| formula | space group | case | method | remark | result |
|---|---|---|---|---|---|
| MgIn₂SnN₄ | I4̄2m, No. 121 | - | RPA@r²SCAN | - | formation energy -0.24 eV per atom |
| CaAg2S2 | P-3m1 | - | TASK | - | onset of strong absorption (10 per μm) 3.907 eV; reflectance at 589 nm 19.20 %; refractive index at 589 nm 2.557; extinction coefficient at 589 nm 0.084; refractive index at 193 nm 2.380; extinction coefficient at 193 nm 1.425 |
| HgSb₂SeSCl₂ | Cm, No. 8 | +1% equibiaxial strain in (100) | HSE06 | - | volume 31.4 Å³ per atom |
| Ir₄B | R3̄m, No. 166 | - | r²SCAN | - | density of states within about 0.2 eV of the Fermi level 0.881 states/eV per atom |
| 1T-PdSe2 | P-3m1 | -1.2% uniaxial strain along [0001] | LDA | - | density of states within about 0.2 eV of the Fermi level 0.402 states/eV per atom; mean Fermi velocity 5.790 10⁵ m/s; energy relative to the unstrained cell 0.554 meV/atom; uniaxial stress, positive in tension -0.811 GPa |
| Hf₂Ga₂C | R3̄m, No. 166 | - | rMS-RPBEl | - | density of states within about 0.2 eV of the Fermi level 0.424 states/eV per atom |
| NaSbTe₂ | Amm2, No. 38 | P1-ordered, unlike-pair fraction 50% | LAK | doubtful: it includes the strain energy of another functional's geometry | energy relative to the C2/c order 44.29 meV/atom |
| C₂₄H₁₀F₂₄N₁₀Ir₂ | P1̄, No. 2 | - | r²SCAN+rVV10 | - | calculated band gap 3.30 eV |
| Sr₂S₃ | P1̄, No. 2 | - | PET-MAD-S 1.6 (machine-learned potential) | - | formation energy -1.85 eV per atom |
| Sc₂In₂SeS₅ | Cm, No. 8 | - | r²SCAN+D3(BJ) | - | calculated smallest direct gap 1.477 eV |
| C₉H₅N | P1̄, No. 2 | at 1.5 GPa | GW (G0W0@r²SCAN) | - | calculated band gap 4.95 eV |
| MgCo₂AsP | I4mm, No. 107 | - | MACE-MPA-0 (machine-learned potential) | - | formation energy -0.42 eV per atom |
| Mo₃S₄Se₂ | Cm, No. 8 | - | rev-vdW-DF2 | - | volume 18.6 Å³ per atom |
| Zr₃NiLiCuAl₃ | P6̄2c, No. 190 | - | GGA-PBEsol | - | volume 16.3 Å³ per atom |
| Zr₂CrHf₂Mn | Cmcm, No. 63 | - | HISS | doubtful: it relaxed to a cell whose proportions differ from the given one's by over 8% | density of states within about 0.4 eV of the Fermi level 0.641 states/eV per atom |
| TiSe | P6₃/mmc, No. 194 | - | r²SCAN | - | density of states within about 0.2 eV of the Fermi level 0.638 states/eV per atom |
| Ru4SiGe | Pmn21 | - | HSE06 | - | density of states within about 0.4 eV of the Fermi level 0.522 states/eV per atom |
| Sn5Ge3O8 | P4mm | P4mm order with 50% unlike pairs | r²SCAN+rVV10 | - | volume 15.8 Å³ per atom |
| InSiO₃ | P3̄1m, No. 162 | -1% uniaxial deformation along [11̄00] | TPSSh | - | calculated band gap 2.99 eV |
| GaAlSb₂ | Cm, No. 8 | - | MACE-MPA-0 (machine-learned potential) | - | elastic Debye temperature 249.3 K |
| AuLiS | Cmcm, No. 63 | - | PET-OMAD-S (machine-learned potential) | - | shear modulus (Hill average) 7.67 GPa; Young's modulus (Hill average) 21.09 GPa; Poisson's ratio (Hill average) 0.374; longitudinal speed of sound in a polycrystal 2.352 km/s; transverse speed of sound in a polycrystal 1.054 km/s; elastic Debye temperature 132.9 K |
| D019 Ti₃Sn | P6₃/mmc, No. 194 | -0.75% uniaxial deformation along [0001] | PET-MAD-S 1.6 (machine-learned potential) | - | energy relative to the unstrained cell 0.562 meV/atom; uniaxial stress, positive in tension -1.303 GPa |
| Ba₂CaSe₂F₂ | P4̄m2, No. 115 | - | GGA-PBEsol | - | electron effective mass 0.85 electron masses |
| Mn6Pd5Ni | Immm | - | r²SCAN | not the ground state | volume 14.6 Å³ per atom |
| Ca₅Ga₄Pb | P4/mmm, No. 123 | - | r²SCAN | - | density 4.492 g/cm³; mean distance to the nearest neighbour 3.168 Å; lattice constant a 3.675 Å; lattice constant c 18.79 Å; mean distance from the Pb site to its 14 nearest neighbours 3.574 Å |
| Ba₂ZrHfO₆ | P4/mmm, No. 123 | - | SCAN | - | volume 14.6 Å³ per atom |
| C₁₀H₇Sb₃ | P1̄, No. 2 | - | rVV10 | - | lowest optical phonon at the zone centre (negative if imaginary) 22.31 cm⁻¹ |
| CsHAs₂MoO₉ | P2₁/c, No. 14 | - | DD-r²SCANH+SOC | - | calculated smallest direct gap 6.688 eV |
| Bi₂Si₃O₉ | P6₃/m, No. 176 | -0.75% equibiaxial strain in (101̄0) | r²SCAN | - | calculated band gap 4.20 eV |
| C₂H₆Cl₅TaTe | Cmc2₁, No. 36 | under +1.8% shear between [010] and [001] | HSE06+D3 | - | calculated band gap 2.81 eV |
| C4H10Se | P21 | - | rVV10 | - | lattice constant a 5.252 Å; lattice constant b 4.974 Å; lattice constant c 10.69 Å; density 1.641 g/cm³; mean distance to the nearest neighbour 1.152 Å; β of the conventional cell 96.58 ° |
| UNi₂Ge₂ | I4/mmm, No. 139 | +2% equibiaxial strain in (100) | GGA-PBEsol | - | density of states within about 0.4 eV of the Fermi level 1.694 states/eV per atom; largest spin moment on one atom 1.828 μB; energy relative to the unstrained cell 6.853 meV/atom; mean in-plane stress, positive in tension 3.447 GPa |